DFT results

Crystal; Space group; Functional; Cell volume per atom [Å³ per atom]
Mg2Rh12P7; P-6; r2SCAN; 14.0